crystal & space group & system & method & average linear CTE (300–1000 K, MD with a universal MLIP) [×10⁻⁶ K⁻¹] \\
\hline
Al$_8$GaAu$_3$ & Pm-3m, cubic & temperature: 1000 & PET-MAD, by classical dynamics & 14.0 \\